Calculated properties

| Compound | Space group | Method | Result |
|---|---|---|---|
| HfBaSe3 | Cmcm, #63 | r²SCAN+rVV10 | zz component of the Ba electric-field-gradient tensor in its principal axis system -5.20 ×10²¹ V/m²; Ba quadrupolar asymmetry parameter ηQ 0.94; magnitude of the Ba quadrupole coupling constant 29.7 MHz; max. NQR freq. (Ba) 16.9 MHz; zz component of the Hf electric-field-gradient tensor in its principal axis system -8.68 ×10²¹ V/m²; Hf quadrupolar asymmetry parameter ηQ 0.63 |
| C12H8Cl2FeO4S8 | P-1, #2 | r²SCAN+rVV10 | zz component of the Fe electric-field-gradient tensor in its principal axis system 0.70 ×10²¹ V/m²; Fe quadrupolar asymmetry parameter ηQ 0.84 |
| Cu5Pd4Ta | P-1, #2 | r2SCAN meta-GGA | zz component of the Ta electric-field-gradient tensor in its principal axis system 10.9 ×10²¹ V/m²; Ta quadrupolar asymmetry parameter ηQ 0.59; magnitude of the Ta quadrupole coupling constant 833 MHz; max. NQR freq. (Ta) 172 MHz |
| RuV2N | P63/mmc, #194 | r2SCAN meta-GGA | zz component of the V electric-field-gradient tensor in its principal axis system -1.68 ×10²¹ V/m²; V quadrupolar asymmetry parameter ηQ 0.00; magnitude of the V quadrupole coupling constant 2.11 MHz; max. NQR freq. (V) 0.452 MHz; zz component of the Ru electric-field-gradient tensor in its principal axis system -4.99 ×10²¹ V/m²; Ru quadrupolar asymmetry parameter ηQ 0.00 |
| NiYCa | Cmcm, #63 | r2SCAN meta-GGA | zz component of the Ca electric-field-gradient tensor in its principal axis system 1.42 ×10²¹ V/m²; Ca quadrupolar asymmetry parameter ηQ 0.76; magnitude of the Ca quadrupole coupling constant 1.40 MHz; max. NQR freq. (Ca) 0.281 MHz; zz component of the Y electric-field-gradient tensor in its principal axis system 4.48 ×10²¹ V/m²; Y quadrupolar asymmetry parameter ηQ 0.43 |
| CeAgSb2 | P4/nmm | r²SCAN+rVV10 | zz component of the Ag electric-field-gradient tensor in its principal axis system -0.89 ×10²¹ V/m²; Ag quadrupolar asymmetry parameter ηQ 0.05 |
| K5MnH8 | Cmmm | r2SCAN meta-GGA | zz component of the Mn electric-field-gradient tensor in its principal axis system 12.2 ×10²¹ V/m²; Mn quadrupolar asymmetry parameter ηQ 0.15; magnitude of the Mn quadrupole coupling constant 97.6 MHz; max. NQR freq. (Mn) 29.1 MHz |
| Co2Pr2SiC | Immm, #71 | r2SCAN meta-GGA | zz component of the Co electric-field-gradient tensor in its principal axis system -5.37 ×10²¹ V/m²; Co quadrupolar asymmetry parameter ηQ 0.61; magnitude of the Co quadrupole coupling constant 54.6 MHz; max. NQR freq. (Co) 11.2 MHz; zz component of the Si electric-field-gradient tensor in its principal axis system -4.63 ×10²¹ V/m²; Si quadrupolar asymmetry parameter ηQ 0.81 |